Formula  Symmetry  Case  Method  Remark  Computed band gap E_g [eV]  observed
SrMgS₂O₈  R3̄, rhombohedral  -  PBEsol  -  6.1  -
WVS₃Se  P3m1, trigonal  -  LDA (VWN)  -  0.0  -
Mg2Hg2SSe3  P3m1  -3% biaxial strain in the (10-10) plane  WC  -  0.0  -
CrO  P42/mmc  -  HSE06  not the ground state  0.0  -
In₃Te  R3̄m, rhombohedral  -  r2SCAN  -  0.0  -
Mg6SnAl  P4/mmm  -  r2SCAN+SOC  -  0.0  -
rock salt zinc(II) oxide  Fm3̄m, cubic  -0.75% strain applied along the [001] axis  DD-r2SCANH  -  3.2  unstrained ZnO (adamantine, P63mc): band gap = 3.3 eV (300 K)
YLi₅F₈  I4̄m2, tetragonal  -  PBEsol  doubtful: two programs disagree under PBEsol  7.8  -
MgLu₂Zn  P4/mmm, tetragonal  in the MgLa₂Zn lattice  HSE06  -  0.0  -
Nb₆PdAu  Pm3̄, cubic  -  HSE03  -  0.0  -
LiCu₃O₂  P2, monoclinic  -  HSE12  -  3.0  -
SnSi₃O₈  C2/m, monoclinic  in the GeSi₃O₈ lattice  LAK  -  5.7  -